Simulation summary

PBE+D3(BJ) predicts that ordered NbS1.25Se0.75 (P3m1, trigonal) (+1% biaxial strain in the (0001) plane) has a volume per atom of 19.9 Å^3/atom.